Computed values

Crystal & Space group & Case & Method & Remark & Result \\
\hline
Zr$_6$AlO & R-3 & - & Meep, on r2SCAN & - & contrast of the mask's dense lines 93.6 %; mask's difference in best focus between two pitches 10.0 nm \\
Th$_2$Hg$_3$Sn$_3$ & Pmmm & - & r2SCAN & - & shear modulus 31 GPa; Young's modulus 81 GPa \\
LuCuO$_3$ & Pnma & (201) slab & r2SCAN+U+rVV10 & - & surface energy 1.58 J/m2 \\
Ti$_3$Cu$_2$O & P4$_1$32 & - & r2SCAN & the magnetic order is undecided & net magnetic moment 0.00 μB/atom \\